α-cristobalite SiO2(101) with 4.9 single silanols per nm², etch step (*CH2)(*O)2SiF + HF(g) → (*CH2)(*O)SiF2 + *OH (HF breaking the Si-O back bond; CH2 in place of one of the site's O neighbours), 1.63 nm² cell by r2SCAN+rVV10 (remark: charges from the smooth valence density) → AIM atomic charge of the reacting O at the TS geometry -1.57 e, AIM atomic charge of the reacting Si at the TS geometry 3.15 e, AIM atomic charge of the reacting F at the TS geometry -0.81 e, AIM atomic charge of the reacting H at the TS geometry 0.69 e
amorphous Al2O3 surface bearing 7.2 OH groups per nm², reaction SiMe2(nBu)(NMe2) → SiMe2(nBu)* + NMe2* (SiMe2(nBu)(NMe2) = butyl(dimethylamino)dimethylsilane), 2.22 nm² supercell by r2SCAN+rVV10 (remark: one patch of a glass that a learned potential made; the slab has a lower form) → QTAIM charge of the reacting O atom at the transition state -1.56 e, QTAIM charge of the reacting Al atom at the transition state 2.58 e, QTAIM charge of the reacting Si atom at the transition state 2.94 e, QTAIM charge of the reacting N atom at the transition state -1.39 e
amorphous HfO2 surface bearing 6.7 OH groups per nm², reaction O-H* + MoCl5 → O-MoCl4* + HCl at a full inhibitor layer of acetylacetone (enol) (bound by Hacac + OH* → C5H7O2* + H2O; 3.3 per nm²), less one molecule per cell,, 1.19 nm² supercell by r2SCAN+rVV10 (remark: one patch of a glass that a learned potential made) → QTAIM charge of the reacting O atom at the transition state -1.02 e, QTAIM charge of the reacting H atom at the transition state 0.58 e, QTAIM charge of the reacting Mo atom at the transition state 2.20 e, QTAIM charge of the reacting Cl atom at the transition state -0.65 e